Computed values

| compound | space group | system | method | remark | quadrupole coupling eQVzz/h of ²⁷Al [MHz] | field-gradient asymmetry η | net spin on the atom (in its Voronoi cell) [electrons] | net s spin on the atom (in its PAW sphere) [electrons] | net p spin on the atom (in its PAW sphere) [electrons] | net d spin on the atom (in its PAW sphere) [electrons] |
|---|---|---|---|---|---|---|---|---|---|---|
| w-aluminium nitride | - | (S_N–V_Al) defect complex, charge +1, spin 3/2, about Cs symmetry, nucleus: Al with 4 N at 1.88 to 1.90 Å, 1.9 Å from the atom with the most spin, mean of 2 alike | HSE06 | the ground state is unsure | 4.55 | 0.12 | 0.003 | -0.003 | -0.004 | 0.004 |
| alpha-Al2O3 | R-3c | Y on Al's site next to Zn on Al's site, charge +1, spin 1, about C1 symmetry, nucleus: Al with 6 O at 1.83 to 2.01 Å, 1.89 Å from the atom with the most spin | HSE06 | - | -2.81 | 0.27 | -0.008 | -0.003 | -0.005 | -0.001 |